| formula | space group | method | width of the hyperbolic range of photon energy [eV] | chroma C* | lightness L* | redness a* | yellowness b* | least plasma energy over polarisations [eV] |
|---|---|---|---|---|---|---|---|---|
| Th3AlC | Pm-3m | r²SCAN | 0.00 | 4 | 82 | 3 | 3 | 4.18 |
| Ca2InPd2 | C2/c | r²SCAN | 0.00 | 10 | 83 | -1 | 10 | 2.50 |
| Ni2AsPo2 | P63/mmc | r²SCAN+rVV10 | 0.00 | 4 | 80 | 2 | 4 | 2.54 |
| B7ReY3 | Cmcm | r²SCAN+rVV10 | 0.00 | 4 | 70 | -1 | 4 | 1.55 |